Computed values

Mg3ZnSe2Te2 (No. 160) by PET-OMat-S (machine-learned potential) → formation energy -0.94 eV/atom
MnC4N6 (No. 136) by LDA (remark: not the ground state; doubtful: it includes the strain energy of another functional's geometry) → formation energy 0.27 eV/atom
Mn2Fe4PtNi5 (No. 25) by PET-OMat-S (machine-learned potential) → formation energy -0.07 eV/atom
Zr4C2AsSe (No. 187) by GAM → formation energy -0.55 eV/atom
Ru7Ni (No. 225) by HSE06 (remark: doubtful: it includes the strain energy of another functional's geometry) → formation energy 0.21 eV/atom
ordered Ge0.5Si0.5O2 (No. 8), ordered Cm structure with 50% unlike-atom pairs by PBEsol → formation energy -2.27 eV/atom
IrAl2 (No. 225) by RPA@r²SCAN → formation energy -0.71 eV/atom
KPdF3 (No. 221) by PBEsol → formation energy -1.84 eV/atom
MgPdO3 (No. 194) by MACE-MPA-0 (machine-learned potential) → formation energy -1.14 eV/atom
RbNaPb2Bi2 (No. 156) by PBEsol → formation energy -0.18 eV/atom
Nb3Co4Al (P4/mmm) by PBEsol → formation energy -0.28 eV/atom
TaS2 (Pa-3) by TM (remark: doubtful: it includes the strain energy of another functional's geometry) → formation energy -0.67 eV/atom; vs measured: TaS2 (phase not stated): formation enthalpy = -354 kJ/mol, or -1.223 eV/atom (298.15 K)
Pb2HgZn2Te5 (R3m) by LDA (remark: doubtful: it includes the strain energy of another functional's geometry) → formation energy -0.12 eV/atom
TaRu4Au (No. 216) by TM → formation energy 0.25 eV/atom
Sc2Hf6AsP3 (Amm2) by r²SCAN → formation energy -0.96 eV/atom
AgGa3As2Te2 (No. 115) by revTPSS (remark: doubtful: it includes the strain energy of another functional's geometry) → formation energy -0.21 eV/atom